DFT results

Sc3Pd2Cu (P-3m1), Zr substituting for Sc (next to 1 Cu and 7 Pd), 1 in 18 by DFT-PBEsol → D(E) averaged from about 0.4 eV below to about 0.4 eV above E_F 0.780 states/eV per atom
Ca3Mg2Ga4 (C2/m), neutral Ca vacancy (11-fold site), 27-atom cell by HISS → D(E) averaged from about 0.4 eV below to about 0.4 eV above E_F 0.334 states/eV per atom
InMgPdTi (P4mm) by DFT-PBEsol → D(E) averaged from about 0.4 eV below to about 0.4 eV above E_F 0.792 states/eV per atom
CsCl-type AlIr by DFT (LDA) → D(E) averaged from about 0.4 eV below to about 0.4 eV above E_F 0.369 states/eV per atom
C8MoSi7 (I-4m2), neutral carbon-on-silicon antisite defect (site 2 of 2), 32-atom supercell by DFT (r2SCAN) → D(E) averaged from about 0.4 eV below to about 0.4 eV above E_F 0.083 states/eV per atom, spin polarization ratio near the Fermi energy 42.90 %, total magnetization of the cell 3.978 Bohr magnetons, maximum spin magnetic moment on a single atom 1.115 Bohr magnetons
LaPdZn11 (P-1), indium atom occupying a zinc lattice site (next to 1 Pd and 9 Zn), 1 out of 22 by hybrid DFT (HSE06) → D(E) averaged from about 0.4 eV below to about 0.4 eV above E_F 0.273 states/eV per atom
K8Na3Tl13 (R-3m), neutral missing potassium atom (12-fold site), 24-atom supercell by DFT (r2SCAN) → D(E) averaged from about 0.4 eV below to about 0.4 eV above E_F 0.497 states/eV per atom
MoSi4TiW2 (Pmm2), indium atom occupying a silicon lattice site (next to 4 Mo, 6 Si and 2 W), 1 out of 16 by hybrid DFT (HSE06) → D(E) averaged from about 0.4 eV below to about 0.4 eV above E_F 0.360 states/eV per atom
Al2MoRu3 (Cmmm) by WC → D(E) averaged from about 0.4 eV below to about 0.4 eV above E_F 0.394 states/eV per atom
CaCu2O4Sb2Se2 (I4/mmm), neutral copper-on-antimony antisite defect, 44-atom supercell by rVV10 (remark: doubtful: it relaxed to a cell whose proportions differ from the given one's by over 8%) → D(E) averaged from about 0.4 eV below to about 0.4 eV above E_F 0.475 states/eV per atom
Al5Rh2 (P6_3/mmc), palladium atom occupying an aluminum lattice site (next to 8 Al and 4 Rh), 1 out of 20 by rev-vdW-DF2 → D(E) averaged from about 0.4 eV below to about 0.4 eV above E_F 0.317 states/eV per atom
niobium monosulfide (NbS) (P-3m1), cadmium atom occupying a niobium lattice site, 1 out of 18 by GFN1-xTB (tight binding) (remark: doubtful: it relaxed to a cell whose proportions differ from the given one's by over 8%) → D(E) averaged from about 0.4 eV below to about 0.4 eV above E_F 1.486 states/eV per atom